Computed values

| formula | symmetry | theory | remark | result |
|---|---|---|---|---|
| rhombohedral YCrF₆ | R3̄ | HSE06 | - | volume 16.9 Å³/atom |
| hexagonal Nb₂W₃C₂N₃ | P6̄m2 | MACE-MPA-0 (machine-learned potential) | without LO-TO splitting | highest zone-center phonon frequency 469 cm-1 |